First-principles data

When AuBa2O3 (space group Immm, no. 71) is calculated with GAM, the formation energy from the elements is -1.57 eV per atom. We ran HSE06 on Au2K6IBr3 (space group C2, no. 5) (remark: doubtful: it includes the strain energy of another functional's geometry) and found that its formation energy from the elements is -1.30 eV per atom. We ran TM on Cs3La3TeS5 (space group Cm) and found that its formation energy from the elements is -1.89 eV per atom. We ran r²SCAN+D3(BJ)+SOC on NbMoN2 (space group Pmc21) and found that its formation energy from the elements is -0.94 eV per atom. When TiWRu2 (space group Cmcm) is calculated with PBEsol, the formation energy from the elements is -0.28 eV per atom. We ran r2SCAN on InLaSi (space group Pmmm, no. 47) and found that its formation energy from the elements is -0.61 eV per atom. We ran HSE06+D3(BJ) on Mo2S2SeTe (space group Cm, no. 8) and found that its formation energy from the elements is -0.79 eV per atom. We ran MACE-MPA-0 (machine-learned potential) on YAuSSe (space group Cmm2) and found that its formation energy from the elements is -1.20 eV per atom. We ran RPA@r²SCAN on MoP (space group P63/mmc, no. 194) and found that its formation energy from the elements is -0.62 eV per atom. When ZnPd2TiLa (space group I-4m2, no. 119) is calculated with OFR2, the formation energy from the elements is -0.55 eV per atom. We ran r²SCAN+rVV10 on GeBi2SeTe3 (space group R3m, no. 160) and found that its formation energy from the elements is -0.22 eV per atom. When LiLaTe2 (space group R-3m) is calculated with r2SCAN, the formation energy from the elements is -1.61 eV per atom.